Calculated properties

| Crystal | Functional | Minimum Au–Au separation [Å] |
|---|---|---|
| Σ3 (110) twist grain boundary in fcc Au | DFT-r2SCAN | 2.74 |